Simulation summary

Si: the Si(001) surface with 1 Br, 1 Cl, 1 Si and 1 H added, structure 9ee20c by PBEsol → energy difference ΔE with respect to the starting configuration -0.15 eV
SiO2: α-quartz with 1 B added, and 1 O and 1 Si removed, in charge state −1, structure 8625d2 by PBEsol → energy difference ΔE with respect to the starting configuration -0.83 eV
MoSe2: monolayer MoSe2 with 3 O and 1 H added, and 1 Se removed, structure 61cad9 by PBEsol → energy difference ΔE with respect to the starting configuration 0.15 eV
SiC: 4H-SiC with 2 N and 1 Si added, structure 9731df by PBEsol → energy difference ΔE with respect to the starting configuration -1.26 eV